Experimentally, B2O3 (phase not stated) has a mean surface energy of 0.096 J/m² (solid). r²SCAN gives a B₂O₃(110) slab (Pbcn, No. 60) a γ_surf of 0.6 J m-2.